First-principles data

gas-phase ion-pair formation e⁻ + Hf(vinyl)(NMe2)3 → Hf(NMe2)3⁺ + C2H3⁻ + e⁻; B2GP-PLYP-D3(BJ)//ωB97X-D3(BJ) (remark: not checked against measurements); 0 K thermochemical threshold energy: 8.51 eV
the gas-phase ion-pair formation e⁻ + ScH(OiPr)2 → ScH(OiPr)⁺ + OiPr⁻ + e⁻; r²SCAN-D4//ωB97X-D3(BJ) (remark: not checked against measurements); 0 K thermochemical threshold energy: 9.15 eV
gas-phase ion-pair formation e⁻ + MgCp2(NH3) → MgCp2⁻ + NH3⁺ + e⁻; ωB97M-V//ωB97X-D3(BJ) (remark: not checked against measurements); 0 K thermochemical threshold energy: 10.91 eV
the gas-phase ion-pair formation e⁻ + NiH(dmamp) → NiH⁻ + dmamp⁺ (rearranged) + e⁻, dmamp: 1-dimethylamino-2-methyl-2-propoxo; B2GP-PLYP-D3(BJ)//ωB97X-D3(BJ) (remark: not checked against measurements; a ground state's spin is unsure); 0 K thermochemical threshold energy: 8.37 eV
gas-phase dissociative electron attachment e⁻ + Cu(acac)(PMe3) → Cu(acac)⁻ + PMe3, acac: acetylacetonato; B2GP-PLYP-D3(BJ)//ωB97X-D3(BJ) (remark: not checked against measurements); 0 K thermochemical threshold energy: 1.68 eV
gas-phase dissociative ionization e⁻ + BMe2(StBu) → BMe(StBu)⁺ + CH3 + 2 e⁻; CCSD(T)//ωB97X-D3(BJ) (remark: not checked against measurements); 0 K thermochemical threshold energy: 10.20 eV
the gas-phase dissociative electron attachment e⁻ + TePhCl → TePh⁻ + Cl; ωB97M-V//ωB97X-D3(BJ) (remark: not checked against measurements); 0 K thermochemical threshold energy: 0.53 eV
gas-phase dissociative ionization e⁻ + ZnMe(SiMe3) → Zn(SiMe3) + CH3⁺ + 2 e⁻; CCSD(T)//ωB97X-D3(BJ) (remark: not checked against measurements); 0 K thermochemical threshold energy: 12.85 eV
the gas-phase ion-pair formation e⁻ + AsCl2(OiPr) → AsCl2⁻ + OiPr⁺ (rearranged) + e⁻; r²SCAN-D4//ωB97X-D3(BJ) (remark: not checked against measurements; a ground state's spin is unsure); 0 K thermochemical threshold energy: 7.14 eV
the gas-phase ion-pair formation e⁻ + Nb(iPr)F4 → NbF4⁻ + iPr⁺ + e⁻; PBE0-D3(BJ)//ωB97X-D3(BJ) (remark: not checked against measurements); 0 K thermochemical threshold energy: 8.03 eV
gas-phase dissociative ionization e⁻ + RhCp(CO)(thf) → RhCp(CO) + THF⁺ + 2 e⁻, thf: tetrahydrofuran; ωB97M-V//ωB97X-D3(BJ) (remark: not checked against measurements; a ground state's spin is unsure); 0 K thermochemical threshold energy: 10.21 eV
gas-phase dissociative electron attachment e⁻ + MgPh2 → MgPh + Ph⁻; r²SCAN-D4//ωB97X-D3(BJ) (remark: not checked against measurements); 0 K thermochemical threshold energy: 1.90 eV
gas-phase ion-pair formation e⁻ + CoH(cod) → CoH⁻ + cod⁺ + e⁻, cod: 1,5-cyclooctadiene; ωB97M-V//ωB97X-D3(BJ) (remark: not checked against measurements; a ground state's spin is unsure); 0 K thermochemical threshold energy: 9.52 eV
gas-phase dissociative ionization e⁻ + Co(CO)(NO)(NMe3) → Co(CO)(NO)⁺ + NMe3 + 2 e⁻; ωB97M-V//ωB97X-D3(BJ) (remark: not checked against measurements; spin-contaminated); 0 K thermochemical threshold energy: 8.44 eV
the gas-phase ion-pair formation e⁻ + Cu(acac)(py) → Cu(acac)⁻ + pyridine⁺ + e⁻, acac: acetylacetonato, py: pyridine; ωB97M-V//ωB97X-D3(BJ) (remark: not checked against measurements); 0 K thermochemical threshold energy: 10.13 eV
the gas-phase dissociative ionization e⁻ + SiCl3(OtBu) → SiCl2(OtBu) + Cl⁺ + 2 e⁻; CCSD(T)//ωB97X-D3(BJ) (remark: not checked against measurements); 0 K thermochemical threshold energy: 17.72 eV
gas-phase ion-pair formation e⁻ + YEt2(OH) → YEt2⁺ + OH⁻ + e⁻; B2GP-PLYP-D3(BJ)//ωB97X-D3(BJ) (remark: not checked against measurements); 0 K thermochemical threshold energy: 8.94 eV
the gas-phase ion-pair formation e⁻ + ZrCp(OH)2 → Zr(OH)2⁺ + Cp⁻ + e⁻; CCSD(T)//ωB97X-D3(BJ) (remark: not checked against measurements); 0 K thermochemical threshold energy: 9.06 eV
gas-phase electron-impact dissociative ionization of Fe(CO)3·py to neutral Fe(CO)3 + pyridine⁺, with 2 electrons outgoing, py: pyridine; B2GP-PLYP-D3(BJ)//ωB97X-D3(BJ) (remark: not checked against measurements; spin-contaminated); 0 K thermochemical threshold energy: 10.15 eV
the gas-phase dissociative ionization e⁻ + InCl(NMe2) → InCl + NMe2⁺ (rearranged) + 2 e⁻; ωB97M-V//ωB97X-D3(BJ) (remark: not checked against measurements); 0 K thermochemical threshold energy: 6.26 eV
gas-phase dissociative ionization e⁻ + ZrCl2(NMe2)2 → ZrCl2(NMe2) + NMe2⁺ (rearranged) + 2 e⁻; B2GP-PLYP-D3(BJ)//ωB97X-D3(BJ) (remark: not checked against measurements); 0 K thermochemical threshold energy: 9.66 eV
gas-phase dissociative ionization e⁻ + Mo(CO)5(NMe3) → Mo(CO)5 + NMe3⁺ + 2 e⁻; B2GP-PLYP-D3(BJ)//ωB97X-D3(BJ) (remark: not checked against measurements); 0 K thermochemical threshold energy: 9.22 eV
gas-phase dissociative electron attachment e⁻ + Y(NEtMe)2(OH) → Y(NEtMe)2 + OH⁻; B2GP-PLYP-D3(BJ)//ωB97X-D3(BJ) (remark: not checked against measurements); 0 K thermochemical threshold energy: 3.68 eV
the gas-phase dissociative ionization e⁻ + NbCl5(AsH3) → NbCl5 + AsH3⁺ + 2 e⁻; CCSD(T)//ωB97X-D3(BJ) (remark: not checked against measurements); 0 K thermochemical threshold energy: 10.13 eV